When KAl(CO₃)₂ (space group No. 148) is calculated with r2SCAN+rVV10, the B_0 is 73 GPa.

We ran r²SCAN on Pt₂Sn₃Sb₃ (space group No. 148) and found that its B_0 is 89 GPa.